Computed values

2-atom Co cluster on the TiN(111) surface terminated with a monolayer of NH substituting for the next N layer, most stable 3D or vertical isomer by r²SCAN+rVV10 (remark: an idealized termination) -> closest Co···Co contact within the cluster 2.23 angstrom, shortest distance to a surface N atom 1.94 angstrom, Σq_Bader over the cluster atoms 0.37 e, Hirshfeld-partitioned net spin moment on the supported cluster 4.3 μ_B, cluster adhesion energy referenced to the unrelaxed gas-phase cluster in its supported shape (positive means bound) 2.99 eV